Calculated properties

transition-state theory with Eckart tunneling on PW6B95-D3(BJ)//ωB97X-D3(BJ) run on gas-phase abstraction Ru(acac)2(CO)2 + OH → Ru(CH3C(O)CHC(CH2)O)(acac)(CO)2 + H2O, acac: acetylacetonate (remark: not checked against measurements; overstated, as the saddle lies below the reactants) finished: log10(k∞/cm³ molecule⁻¹ s⁻¹) at 100 °C = -11.7, log10(k∞/cm³ molecule⁻¹ s⁻¹) at 200 °C = -12.0, log10(k∞/cm³ molecule⁻¹ s⁻¹) at 300 °C = -12.2, log10(k∞/cm³ molecule⁻¹ s⁻¹) at 400 °C = -12.3
transition-state theory with Eckart tunneling on ωB97M-V//ωB97X-D3(BJ) run on reaction W(CH3)6(g) + SiH3N(CH3)2(g) → W(N(CH3)2)(CH3)5(g) + SiH3CH3(g) (ligand exchange) (remark: not checked against measurements) finished: log10(k∞/cm³ molecule⁻¹ s⁻¹) at 100 °C = -39.0, log10(k∞/cm³ molecule⁻¹ s⁻¹) at 200 °C = -34.6, log10(k∞/cm³ molecule⁻¹ s⁻¹) at 300 °C = -31.8, log10(k∞/cm³ molecule⁻¹ s⁻¹) at 400 °C = -29.8
transition-state theory with Eckart tunneling on PBE0-D3(BJ)//ωB97X-D3(BJ) run on metathesis reaction SiH2ClCH3 + SiH4 → SiH3Cl + SiH3CH3 in the gas phase (remark: not checked against measurements) finished: log10(k∞/cm³ molecule⁻¹ s⁻¹) at 100 °C = -49.5, log10(k∞/cm³ molecule⁻¹ s⁻¹) at 200 °C = -41.9, log10(k∞/cm³ molecule⁻¹ s⁻¹) at 300 °C = -37.0, log10(k∞/cm³ molecule⁻¹ s⁻¹) at 400 °C = -33.5
transition-state theory with Eckart tunneling on ωB97M-V//ωB97X-D3(BJ) run on gas-phase abstraction Rh(EtCp)(CO)2 + H → Rh(cyclo[C(CH2CH2)CHCHCHCH])(CO)2 + H2 (remark: not checked against measurements) finished: log10(k∞/cm³ molecule⁻¹ s⁻¹) at 100 °C = -16.4, log10(k∞/cm³ molecule⁻¹ s⁻¹) at 200 °C = -15.2, log10(k∞/cm³ molecule⁻¹ s⁻¹) at 300 °C = -14.4, log10(k∞/cm³ molecule⁻¹ s⁻¹) at 400 °C = -13.8
transition-state theory with Eckart tunneling on PBE0-D3(BJ)//ωB97X-D3(BJ) run on gas-phase oxidative addition NbCp(CO)3 + SiH2Cl2 → Nb(SiH2Cl)CpCl(CO)3 (remark: the same calculation in ωB97M-V missed its lab check on rates; part of the path wasn't followed, so the barrier may be higher; overstated, as the saddle lies below the reactants; may be far slower at low pressure) finished: log10(k∞/cm³ molecule⁻¹ s⁻¹) at 100 °C = -12.3, log10(k∞/cm³ molecule⁻¹ s⁻¹) at 200 °C = -13.0, log10(k∞/cm³ molecule⁻¹ s⁻¹) at 300 °C = -13.5, log10(k∞/cm³ molecule⁻¹ s⁻¹) at 400 °C = -13.8
transition-state theory with Eckart tunneling on CCSD(T)//ωB97X-D3(BJ) run on reaction of MoF5 with H2O2 to form Mo(OOH)F4 and HF in the gas phase (remark: the same calculation in ωB97M-V missed its lab check on rates; its basis overbinds saddles with such heavy atoms, so the barrier is probably too low) finished: log10(k∞/cm³ molecule⁻¹ s⁻¹) at 100 °C = -14.3, log10(k∞/cm³ molecule⁻¹ s⁻¹) at 200 °C = -14.3, log10(k∞/cm³ molecule⁻¹ s⁻¹) at 300 °C = -14.3, log10(k∞/cm³ molecule⁻¹ s⁻¹) at 400 °C = -14.3
transition-state theory with Eckart tunneling on PBE0-D3(BJ)//ωB97X-D3(BJ) run on Ta((CH3)3CN)(N(CH3)2)3 + SiH4 → Ta((CH3)3CNH)(N(CH3)2)3(SiH3) (addition, gas phase) (remark: not checked against measurements; may be far slower at low pressure) finished: log10(k∞/cm³ molecule⁻¹ s⁻¹) at 100 °C = -26.4, log10(k∞/cm³ molecule⁻¹ s⁻¹) at 200 °C = -23.7, log10(k∞/cm³ molecule⁻¹ s⁻¹) at 300 °C = -21.9, log10(k∞/cm³ molecule⁻¹ s⁻¹) at 400 °C = -20.5
transition-state theory with Eckart tunneling on r2SCAN-D4//ωB97X-D3(BJ) run on gas-phase oxidative addition WCp2 + PH3 → WH(PH2)Cp2 (remark: the same calculation in ωB97M-V missed its lab check on rates; needs a change of spin, so may be far slower; may be far slower at low pressure; a path in another spin may be far faster; strong spin-orbit coupling is left out) finished: log10(k∞/cm³ molecule⁻¹ s⁻¹) at 100 °C on the triplet surface = -24.7, log10(k∞/cm³ molecule⁻¹ s⁻¹) at 200 °C on the triplet surface = -22.2, log10(k∞/cm³ molecule⁻¹ s⁻¹) at 300 °C on the triplet surface = -20.5, log10(k∞/cm³ molecule⁻¹ s⁻¹) at 400 °C on the triplet surface = -19.2
transition-state theory with Eckart tunneling on PW6B95-D3(BJ)//ωB97X-D3(BJ) run on the gas-phase abstraction Cu(Me-amd) + O → Cu(CH3NC(CH3)NCH2) + OH, Me-amd: N,N'-dimethylacetamidinate (remark: not checked against measurements; in ωB97M-V at 300 °C it's limited by collisions, so only an upper bound; overstated, as the saddle lies below the reactants; the pair may be trapped as a complex) finished: log10(k∞/cm³ molecule⁻¹ s⁻¹) at 100 °C = -9.2, log10(k∞/cm³ molecule⁻¹ s⁻¹) at 200 °C = -9.2, log10(k∞/cm³ molecule⁻¹ s⁻¹) at 300 °C = -9.1, log10(k∞/cm³ molecule⁻¹ s⁻¹) at 400 °C = -9.1
transition-state theory with Eckart tunneling on ωB97M-V//ωB97X-D3(BJ) run on metathesis reaction WBr5 + SiH2I2 → WBr4I + SiH2BrI in the gas phase (remark: not checked against measurements; strong spin-orbit coupling is left out) finished: log10(k∞/cm³ molecule⁻¹ s⁻¹) at 100 °C = -25.0, log10(k∞/cm³ molecule⁻¹ s⁻¹) at 200 °C = -23.2, log10(k∞/cm³ molecule⁻¹ s⁻¹) at 300 °C = -22.0, log10(k∞/cm³ molecule⁻¹ s⁻¹) at 400 °C = -21.1
transition-state theory with Eckart tunneling on r2SCAN-D4//ωB97X-D3(BJ) run on homogeneous gas-phase silylation step SnCl2 + Si2Cl6 → Sn(SiCl3)Cl + SiCl4 (remark: not checked against measurements) finished: log10(k∞/cm³ molecule⁻¹ s⁻¹) at 100 °C = -33.5, log10(k∞/cm³ molecule⁻¹ s⁻¹) at 200 °C = -29.7, log10(k∞/cm³ molecule⁻¹ s⁻¹) at 300 °C = -27.2, log10(k∞/cm³ molecule⁻¹ s⁻¹) at 400 °C = -25.4
transition-state theory with Eckart tunneling on r2SCAN-D4//ωB97X-D3(BJ) run on metathesis reaction AlH(C2H5)2 + SiH4 → AlH2(C2H5) + SiH3CH2CH3 in the gas phase (remark: not checked against measurements) finished: log10(k∞/cm³ molecule⁻¹ s⁻¹) at 100 °C = -25.1, log10(k∞/cm³ molecule⁻¹ s⁻¹) at 200 °C = -22.8, log10(k∞/cm³ molecule⁻¹ s⁻¹) at 300 °C = -21.2, log10(k∞/cm³ molecule⁻¹ s⁻¹) at 400 °C = -20.1
transition-state theory with Eckart tunneling on PBE0-D3(BJ)//ωB97X-D3(BJ) run on gas-phase ligand exchange Mo((CH3)3CN)2(N(CH3)2)2 + SiH2Cl2 → Mo((CH3)3CN)2(N(CH3)2)Cl + SiH2ClN(CH3)2 (remark: not checked against measurements; overstated, as the saddle lies below the reactants) finished: log10(k∞/cm³ molecule⁻¹ s⁻¹) at 100 °C = -18.3, log10(k∞/cm³ molecule⁻¹ s⁻¹) at 200 °C = -18.1, log10(k∞/cm³ molecule⁻¹ s⁻¹) at 300 °C = -18.0, log10(k∞/cm³ molecule⁻¹ s⁻¹) at 400 °C = -17.8
transition-state theory with Eckart tunneling on CCSD(T)//ωB97X-D3(BJ) run on reaction of GaHF2 with H2 to form GaH2F and HF in the gas phase (remark: the same calculation in ωB97M-V missed its lab check on rates; its basis overbinds saddles with such heavy atoms, so the barrier is probably too low) finished: log10(k∞/cm³ molecule⁻¹ s⁻¹) at 100 °C = -27.0, log10(k∞/cm³ molecule⁻¹ s⁻¹) at 200 °C = -23.7, log10(k∞/cm³ molecule⁻¹ s⁻¹) at 300 °C = -21.6, log10(k∞/cm³ molecule⁻¹ s⁻¹) at 400 °C = -20.1
transition-state theory with Eckart tunneling on r2SCAN-D4//ωB97X-D3(BJ) run on reaction of BH(CH3)2 with H2 to form BH2CH3 and CH4 in the gas phase (remark: the same calculation in ωB97M-V missed its lab check on rates) finished: log10(k∞/cm³ molecule⁻¹ s⁻¹) at 100 °C = -24.4, log10(k∞/cm³ molecule⁻¹ s⁻¹) at 200 °C = -21.9, log10(k∞/cm³ molecule⁻¹ s⁻¹) at 300 °C = -20.3, log10(k∞/cm³ molecule⁻¹ s⁻¹) at 400 °C = -19.1
transition-state theory with Eckart tunneling on r2SCAN-D4//ωB97X-D3(BJ) run on the gas-phase abstraction YCl3 + CH3 → YCl2 + CH3Cl (remark: not checked against measurements) finished: log10(k∞/cm³ molecule⁻¹ s⁻¹) at 100 °C = -33.9, log10(k∞/cm³ molecule⁻¹ s⁻¹) at 200 °C = -28.6, log10(k∞/cm³ molecule⁻¹ s⁻¹) at 300 °C = -25.1, log10(k∞/cm³ molecule⁻¹ s⁻¹) at 400 °C = -22.7